First-principles data

## Cu3PSe2S2 (Pmn21, No. 31)
DFT-r2SCAN results
r.m.s. amplitude of vibration of copper parallel to the a axis at 298 K: 0.133 angstrom
rms vibrational amplitude of Cu in the b direction at 298 K: 0.121 angstrom
u_rms of Cu along c at 298 K: 0.116 angstrom
r.m.s. amplitude of vibration of phosphorus parallel to the a axis at 298 K: 0.086 angstrom
rms vibrational amplitude of P in the b direction at 298 K: 0.083 angstrom
u_rms of P along c at 298 K: 0.080 angstrom